Simulation summary

hydroxylated m-HfO$_2$(001) slab with 7.6 bridge-bonded OH per nm² of surface, surface Hf atom (bonded to 6 O, and to N of the adsorbate; 0.9 Å below the adsorbate-free surface's top heavy atom) beside the adsorbed product of the step O-H* + O-Hf(C5H5)(NMe2)2* → (O)2Hf(C5H5)(NMe2)* + HNMe2 (earlier: HfCp(NMe2)3 binds at O-H and loses NMe2 as HNMe2), adsorbed at an areal density of 0.95/nm² by r2SCAN ΔSCF on r2SCAN+rVV10 geometries (remark: its lab check passed, but had no case like this; its calibration, in a metal, may not carry over; the product may have lower forms; less sure for a transition metal in a compound) → E$_B$(Hf 4f7/2) (adsorbate-free surface E$_{vac}$ = 0, calibrated to one experimental line) 21.33 eV